Calculated properties

Formula & Space group & System & Functional & Remark & Result \\
\hline
a-InGaO (In:Ga = 1:2) & - & In atom (with a share of the trapped electrons; neighbours O at 2.12, 2.15, 2.18 and 2.62 Å; nearest metal In at 2.72 Å; 2.85 Å from the defect) at interstitial H (charge -1; as a hydroxyl; nearest metals Ga at 2.4 Å, In at 2.5 Å, In at 2.8 Å, Ga at 2.9 Å and Ga at 3.0 Å) & r²SCAN & not checked against measurements; a learned potential made the glass; it may ionize in a larger cell; metals trap two of the electrons, and in HSE06 such forms are almost never as stable as charge +1; without the cell's charged background, about 0.2 eV higher per unit of positive charge; with the core hole its sign may differ & initial-state In 1s binding-energy shift (relative to its element's mean in the defect-free film) -0.24 eV; initial-state In 1s binding-energy shift (relative to the same atom without the defect) -0.20 eV \\
α-Ga2O3 & R-3c & interstitial Fe & r²SCAN & - & distance from the Fe atom to its nearest neighbour, O (charge +4) 1.88 Å; distance from the Fe atom to its nearest neighbour, O (charge +3) 1.93 Å; distance from the Fe atom to its nearest neighbour, O (charge +1) 2.11 Å \\
a-InGaZnO (In:Ga:Zn = 1:2:1) & - & In atom (bonded to 6 O; 2.95 Å from the defect) at interstitial H (charge -1; as a hydroxyl; nearest metals Zn at 2.3 Å, Ga at 2.4 Å, Zn at 2.9 Å, In at 2.9 Å and Ga at 3.0 Å) & r²SCAN & not checked against measurements; a learned potential made the glass; metals trap two of the electrons, and in HSE06 such forms are almost never as stable as charge +1; includes a lasting rearrangement of the glass; without the cell's charged background, about 0.2 eV higher per unit of positive charge; with the core hole its sign may differ & initial-state In 1s binding-energy shift (relative to its element's mean in the defect-free film) -0.01 eV; initial-state In 1s binding-energy shift (relative to the same atom without the defect) 0.07 eV \\
oxygen vacancy in amorphous In–Ga–O (In:Ga = 1:1) & - & 180-atom sample no. 8 & r²SCAN & a learned potential made the glass; not checked against measurements & mean energy over all O sites, relative to the most stable form found (charge +2, each only locally relaxed) 1.85 eV; standard deviation of the energy over all O sites (charge +2, each only locally relaxed) 0.78 eV \\
a-InGaZnO (In:Ga:Zn = 3:2:1) & - & O atom (bonded to 3 In and 1 Ga; 2.58 Å from the defect) (the lower in coupling of 2 such) at an O vacancy holding one H (charge +1; as H on metal; the missing O was bonded to 2 In and 2 Ga; nearest metals Ga at 2.1 Å, In at 2.2 Å, In at 2.2 Å, Ga at 2.4 Å and In at 3.5 Å) & HSE06 on r2SCAN geometries & such values missed their lab check; a learned potential made the glass & quadrupole coupling C_Q of ¹⁷O -3.22 MHz \\
zinc-blende Ge0.5Si0.5 & - & Mn_Si, ordered model, neutral, 3 unpaired electrons, 1e20 defects/cm³ & HSE06 (partly with r2SCAN force constants) + T-matrix and Boltzmann transport & the same calculation in r2SCAN missed its lab check; leaves out scattering by the defect's spin or reorientation; rough, as its electronic state depends on the k-points; the real, disordered material conducts heat much less well & reduction of the lattice thermal conductivity at 300 K 77 %; added thermal resistivity at 300 K 25 m K/kW \\
bare Pnma-NiSi(010) (shortest cell edge along b) & - & surface Si atom (bonded to 4 Ni and Si, and to P of the adsorbate; 0.1 Å above the adsorbate-free surface's top heavy atom; one of 2 alike) beside reacted PH3 (split into PH2 (on Si) and H (on Si)), coverage 0.89 per nm² & r2SCAN+rVV10 & the thin slab distorts; the surface is metastable, as it has a lower form; other products may be lower & shortest bond length Si-Ni 2.26 Å; longest bond length Si-Ni 2.45 Å; bond length Si-Si 2.45 Å; bond length Si-P (to the adsorbate) 2.34 Å \\
amorphous HfO2 with 6.7 OH groups/nm² & - & N atom (in C8H25N4Zr; bonded to H, 2 C and Zr; donating an H bond to O) of reacted Zr(NMe2)4 (turned into C8H25N4Zr (with H from the slab, on Hf and O)), coverage 0.84 per nm² & r2SCAN+rVV10 & one small patch, and a learned potential made the glass; other products may be lower & bond length N-H 1.04 Å; bond length N-C 1.47 Å; bond length N-Zr 2.37 Å; hydrogen-bond length from H to its acceptor (donated to O) 1.72 Å; height above the adsorbate-free surface's top heavy atom 0.8 Å \\
gas-phase dissociation Zn(OMe)⁻ → Zn + OCH3⁻ & - & - & ωB97M-V//ωB97X-D3(BJ) & not checked against measurements & dissociation energy at 0 K 1.30 eV \\
SiCl* on CoSi2(111) (Si-terminated) with 10.8 O per nm² pre-adsorbed & - & 1.12 nm² cell & rev-vdW-DF2 & this method missed its lab check on clean surfaces; the surface itself rearranges; the layer rearranges into a lower form than its reference; an adsorbed state may be short-lived; the layer has a lower arrangement that the search missed; may include a further rebuilding of the surface & formation energy (against SiH4(g), HCl(g) and H2(g)) -1.13 eV; change in adsorption energy from the clean surface (positive if weaker) 0.35 eV \\
4H-SiC & - & Cu_Si, 4H polytype, charge -1, spin 1, on the hexagonal site of Si, about C3v symmetry, nucleus: C with 4 Si at 1.88 to 1.89 Å, 4.8 Å from the atom with the most spin, mean of 3 alike & DD-PBE0 on HSE06 geometries & not fully relaxed & isotropic ¹³C hyperfine coupling a 2.53 MHz; axial ¹³C hyperfine coupling b (A∥ = a + 2b) 0.94 MHz; net spin on the atom (in its Voronoi cell) 0.015 electrons \\
Si & Fd-3m, cubic & under a constant hydrostatic tension of 2 GPa, in tension along [100], other stresses relaxed, stress and strain counted from the hydrostatic state & r²SCAN & - & distance between the Si-Si neighbours that the load stretches most (at 0% tensile strain) 2.373 Å; distance between the Si-Si neighbours that the load stretches most (at 1% tensile strain) 2.377 Å; distance between the Si-Si neighbours that the load stretches most (at 2.5% tensile strain) 2.383 Å; distance between the Si-Si neighbours that the load stretches most (at 5% tensile strain) 2.395 Å; distance between the Si-Si neighbours that the load stretches most (at 7.5% tensile strain) 2.409 Å; distance between the Si-Si neighbours that the load stretches most (at 10% tensile strain) 2.425 Å \\
hydrogen at an interstitial site near the interface of nitrided SiO2 with the polar basal faces of 4H-SiC & - & 1.1 Å into the amorphous SiO2 from interface 1, the Si face, (0001), of 4H-SiC against nitrided SiO2, bonded to 1 C at charge +2, bonded to 1 Si at charge -1 & HSE & one site in one model & net spin moment (charge state +2) 1 μB; length of the H atom's shortest bond, to C (charge state +2) 1.086 Å; intrinsic atomic orbital (IAO) charge of the H atom (charge state +2) 0.21 e; largest Hirshfeld spin of one atom, on C (charge state +2) 0.68 μB \\
surface reaction CHCHC_ads → CHC_ads + CH_ads on Mo3Si(110), Si termination & - & - & r2SCAN+rVV10//rev-vdW-DF2 & not checked against measurements & reaction energy (each species adsorbed separately) 1.03 eV \\
HfO2:Gd,Ti (Pbcn, cation fractions 6.25% Gd and 3.12% Ti, compensating V_O on 1.56% of O sites) & - & stress-free, one quasi-random Hf29Gd2TiO63 cell & GGA-PBEsol & not checked against measurements & shortest edge of the pseudocubic cell 4.960 Å; middle edge of the pseudocubic cell 5.195 Å; longest edge of the pseudocubic cell 5.663 Å \\
ruthenium (10-15) substrate carrying an adsorbed layer of atomic hydrogen & - & 1.35 nm² cell & rev-vdW-DF2 & - & work function (0.7 per nm²) 4.90 eV; mean Bader charge per adsorbate (0.7 per nm²) -0.27 e; work function (3.0 per nm²) 5.12 eV; mean Bader charge per adsorbate (3.0 per nm²) -0.28 e; work function (5.9 per nm²) 5.36 eV; mean Bader charge per adsorbate (5.9 per nm²) -0.25 e \\
zircon (ZrSiO4) & - & V_Zr, charge -3, spin 1/2, about Cs symmetry, nucleus: O with 1 Si at 1.69 Å and 1 Zr at 2.37 Å, with the most spin & r2SCAN on HSE06 geometries & this charge is never the stable one; the state is in doubt; in a test radical the isotropic part was over 25% off the all-electron value & isotropic ¹⁷O hyperfine coupling a -85.2 MHz; axial ¹⁷O hyperfine coupling b (A∥ = a + 2b) -118 MHz \\
bond breaking in a free RhH molecule to give neutral Rh and H atoms & - & - & PBE0-D3(BJ)//ωB97X-D3(BJ) & not checked against measurements; a ground state's spin is unsure; an atom's spin-orbit lowering may be too small & bond dissociation energy at 0 K 2.80 eV \\
hexagonal La2O3 & - & (F_O–V_La) defect complex, charge -2, on the O site with 4 La at 2.37 to 2.45 Å & r²SCAN & - & Bader charge of O (one atom 2.9 Å from the defect's centre) -1.42 e; Bader charge of O (one atom 3.0 Å from the defect's centre) -1.42 e; Bader charge of La (mean over 3 atoms 3.1 Å from the defect's centre) 2.11 e; Bader charge of O (mean over 2 atoms 3.1 Å from the defect's centre) -1.33 e; Bader charge of O (one atom 3.2 Å from the defect's centre) -1.37 e; Bader charge of La (one atom 3.5 Å from the defect's centre) 2.10 e \\
isolated C⁰–Au⁰ atom pair & - & lowest electronic state found, classical scattering by the repulsive part of the potential, by centre-of-mass energy & scalar-relativistic MP2 & not checked against measurements & momentum-transfer cross section (at 100 eV) 2.69 Å²; momentum-transfer cross section (at 300 eV) 1.65 Å²; momentum-transfer cross section (at 1000 eV) 0.842 Å²; momentum-transfer cross section (at 3000 eV) 0.392 Å² \\
Cl-covered Pt(111) (0.9 Cl atoms per nm² on the terrace) & - & etch step *Pt + *Cl → PtCl(g) (the Pt is an adatom, and takes Cl from the terrace), 1.07 nm² cell & r2SCAN+rVV10 & its electronic state is in doubt; the saddle may be that of another motion & zero-point correction to the activation barrier -0.01 eV \\
gas-phase dissociative electron attachment e⁻ + WO2(OEt)2 → WO(OEt)2 + O⁻ & - & - & ωB97M-V//ωB97X-D3(BJ) & not checked against measurements & thermochemical threshold energy at 0 K 5.28 eV \\
Al adatom on the CsCl-type NiAl(110) surface with mixed Al/Ni termination & - & ideal cut & RPBE + transition-state theory with r2SCAN vibrations & the same calculation in r2SCAN missed its lab check on pure metals' adatoms & log10 of the defect's own diffusion coefficient in cm²/s at 300 °C (along [001]) -4.4; log10 of the surface mass-transport diffusivity δD in cm³/s at 100 °C (along [001], stoichiometric crystal) -28.5; log10 of the surface mass-transport diffusivity δD in cm³/s at 300 °C (along [001], stoichiometric crystal) -21.6; log10 of the surface mass-transport diffusivity δD in cm³/s at 400 °C (along [001], stoichiometric crystal) -19.7 \\
AlN(10-10) with OH and H coadsorbed one per site on all first-layer Al and N atoms respectively & - & band of the O-H stretch of weakly hydrogen-bonded OH bonded to Al (6 modes per cell), 0.9 nm² cell & rev-vdW-DF2 & - & harmonic wavenumber (intensity-weighted mean) 3615 cm-1 \\
gas-phase conversion of AlH(CH3)2 to AlH(HCOO)(CH3) via protonolysis by HCOOH with release of CH4 & - & - & PW6B95-D3(BJ)//ωB97X-D3(BJ) & - & reaction enthalpy at 298 K -214.8 kJ/mol \\
Ta_6 on TiN(111) with the next N plane completely substituted by O & - & unreacted with the surface & RPBE & the same calculation in r2SCAN+rVV10 missed its lab check; a larger cell may hold a lower, longer shape; rests on an intact structure that is metastable against reacting with the surface; an idealized termination & energy of the heaped or upright form less the flat-lying form -1.96 eV \\
unsupported 8-cation-layer Hf0.5Zr0.5O2 (112) slab cleaved from the tetragonal P42/nmc phase & - & indexed on a 3.6 × 3.6 × 5.2 Å cell, Hf and Zr in alternate planes, with 3 × (O added as a peroxide) on each face per 37 Å² cell & r2SCAN+rVV10 & not checked against measurements; it may have no barrier to the lower form; only metastable & effective coordination number in cation layer 7 (counted from the face with the higher vacuum level) 6.5; effective coordination number in cation layer 8 (counted from the face with the higher vacuum level) 6.9 \\
W(110) (clean surface) & - & reaction [C4H10O3P]H* + Hf(NMe2)4 → [C4H10O3P]Hf(NMe2)3* + HNMe2 (Hf(NMe2)4 = tetrakis(dimethylamido)hafnium) at a full inhibitor layer of butylphosphonic acid (bound by BuPO3H2 → PC4H10O3* + ½ H2; 5.4 per nm²), 1.48 nm² cell, gas at 10 Pa & transition-state theory on r2SCAN+rVV10 & not checked against measurements; from a constrained structure, not a true saddle; with estimated vibrations & Arrhenius activation energy of the reaction from the adsorbed state (250 °C) 4.77 eV; log10 of the prefactor of the reaction from the adsorbed state in s⁻¹ (250 °C) 8.5; log10 of the rate constant of the reaction from the adsorbed state in s⁻¹ (250 °C) -37.4; log10 of the reaction probability per collision (250 °C) -51.0 \\
gaseous HfF2(NMe2) & - & name: (dimethylamido)difluorohafnium & ωB97M-V//ωB97X-D3(BJ) & - & Hf 5d share of the orbital emptied by vertical ionization 52 %; Hf 6s share of the orbital emptied by vertical ionization 42 %; share of the orbital emptied by vertical ionization that lies outside the free atoms' occupied shells 5 %; root-mean-square radius of the orbital emptied by vertical ionization 1.7 Å \\
pristine (001) facet of C54-type TiSi2 & - & C atom (bonded to 2 C and O, and to Si of the surface) of intact adsorbed acetylacetone (enol), coverage 0.64 per nm² & PBEsol ΔSCF on r2SCAN+rVV10 geometries & not checked against measurements; the thin slab distorts; the surface is metastable, as it has a lower form & core-level C 1s binding-energy shift (relative to C bonded to O and 2 C in gaseous Hacac, 1.31, 1.38 and 1.49 Å from its heavy neighbours, after adding the adsorbate-free surface's work function) -2.85 eV \\
gas-phase reaction SiH2I2 → SiI2 + H2 & - & - & ωB97M-V//PBE0-D3(BJ) & this method missed its lab check on main-group barriers & activation enthalpy at 298 K (one step) 262.2 kJ/mol \\
gaseous Te(NMe2)⁺ & - & singlet, cation of: (dimethylamido)tellurium & PBE0-D3(BJ)//ωB97X-D3(BJ) & - & electronic energy of the triplet relative to the singlet 0.09 eV \\